| Compound | Space group | Method | Result |
|---|---|---|---|
| Fe₆GaAl₅ | No. 65 | r2SCAN | mean atomic volume 12.8 A^3/atom |
| Na6Cd2O2(O2)3 | R3m | G0W0 from HSE06 | minimum direct G0W0 band gap (HSE06 starting point) 3.28 eV; Eg^dir − Eg (HSE06+G0W0) 0.00 eV |